{"formula": "AlBP2", "sg": "P-4m2", "case": "+1% biaxial strain in the (001) plane", "xc": "HSE06 hybrid DFT", "computed Eg (direct) [eV]": 1.565}
{"formula": "Cd3SnSe4", "sg": "I-42m", "xc": "r2SCAN meta-GGA", "computed Eg (direct) [eV]": 1.774}